Computed values

Compound & Symmetry & Functional & Result \\
\hline
La4Ru2Zn3 & C2/m & DFT-r2SCAN & ε$_2$ at 0.5 eV excluding the intraband (Drude) term 59; ε$_2$ at 0.75 eV excluding the intraband (Drude) term 39; ε$_2$ at 1 eV excluding the intraband (Drude) term 29; ε$_2$ at 1.25 eV excluding the intraband (Drude) term 25; ε$_2$ at 1.5 eV excluding the intraband (Drude) term 21; ε$_2$ at 2 eV excluding the intraband (Drude) term 19 \\
SrZn$_2$InAl & I4mm, tetragonal & DFT-r2SCAN & ε$_2$ at 0.5 eV excluding the intraband (Drude) term 38; ε$_2$ at 0.75 eV excluding the intraband (Drude) term 22; ε$_2$ at 1 eV excluding the intraband (Drude) term 15; ε$_2$ at 1.25 eV excluding the intraband (Drude) term 17; ε$_2$ at 1.5 eV excluding the intraband (Drude) term 15; ε$_2$ at 2 eV excluding the intraband (Drude) term 23 \\
Ti$_8$CuC$_4$ & C2/m, monoclinic & DFT-r2SCAN & ε$_2$ at 0.5 eV excluding the intraband (Drude) term 70; ε$_2$ at 0.75 eV excluding the intraband (Drude) term 45; ε$_2$ at 1 eV excluding the intraband (Drude) term 35; ε$_2$ at 1.25 eV excluding the intraband (Drude) term 28; ε$_2$ at 1.5 eV excluding the intraband (Drude) term 22; ε$_2$ at 2 eV excluding the intraband (Drude) term 13 \\
Ta7B4C4 & Immm & DFT-r2SCAN & ε$_2$ at 3 eV excluding the intraband (Drude) term 17; ε$_2$ at 5 eV excluding the intraband (Drude) term 11 \\
SrPt$_2$P & P6$_2$22, hexagonal & DFT-r2SCAN & ε$_2$ at 3 eV excluding the intraband (Drude) term 11; ε$_2$ at 5 eV excluding the intraband (Drude) term 6.3 \\
RbMo3Te3 & P63/m & r2SCAN+rVV10 & ε$_2$ at 3 eV excluding the intraband (Drude) term 13; ε$_2$ at 5 eV excluding the intraband (Drude) term 10 \\
PdAu$_4$Zn$_5$ & P4/mmm, tetragonal & DFT-r2SCAN & ε$_2$ at 0.5 eV excluding the intraband (Drude) term 80; ε$_2$ at 0.75 eV excluding the intraband (Drude) term 29; ε$_2$ at 1 eV excluding the intraband (Drude) term 11; ε$_2$ at 1.25 eV excluding the intraband (Drude) term 6.7; ε$_2$ at 1.5 eV excluding the intraband (Drude) term 4.3; ε$_2$ at 2 eV excluding the intraband (Drude) term 4.8 \\
La$_2$Pd$_5$Zn$_4$ & Fmmm, orthorhombic & DFT-r2SCAN & ε$_2$ at 0.5 eV excluding the intraband (Drude) term 91; ε$_2$ at 0.75 eV excluding the intraband (Drude) term 51; ε$_2$ at 1 eV excluding the intraband (Drude) term 36; ε$_2$ at 1.25 eV excluding the intraband (Drude) term 28; ε$_2$ at 1.5 eV excluding the intraband (Drude) term 24; ε$_2$ at 2 eV excluding the intraband (Drude) term 13 \\